First-principles data

V₆PdAl (space group Pm-3), neutral vanadium vacancy, cell size N_atoms = 32 by r2SCAN => mean radial shift ⟨Δr⟩ of the defect's first neighbours (negative if inward) -0.001 angstrom, maximum host-atom displacement Δr_max 0.107 angstrom
TaWN(11-20) surface (space group P3m1), 6.1 Å thick layer by r2SCAN => density of states N(E) averaged over approximately E_F ± 0.2 eV 0.433 states/eV per atom
Rb₂NaAlH₆ (space group Fm-3m), neutral hydrogen self-interstitial, cell size N_atoms = 40 by mTASK (remark: doubtful) => calculated largest energy gap near the Fermi level 3.583 eV
Au₈Cu₄Bi (space group C2/m), cadmium substituting for gold (14-fold site), site fraction 1/16 by r2SCAN => density of states N(E) averaged over approximately E_F ± 0.4 eV 0.341 states/eV per atom
Pd₅Au₃ (space group Cmmm) by EAM (force field) => compression modulus 179 GPa
Ti₄BiN₂S(11-20) surface (space group P-6m2), 8.0 Å thick layer by PET-OMAD-S (machine-learned potential) => E_surf 1.50 J/m^2
Ga₆N₅Sb (space group Pm), neutral copper in an interstitial position, cell size N_atoms = 24 by r2SCAN+SOC => density of states N(E) averaged over approximately E_F ± 0.4 eV 0.080 states/eV per atom
B2 CsH(110) surface, 13.1 Å thick layer by vdW-DF-C09 (remark: doubtful: the pseudopotential, basis or grid may have caused an error) => calculated band gap E_g 2.54 eV; vs measured: CsH (Fm-3m): band gap = 4.4 eV (at zero pressure)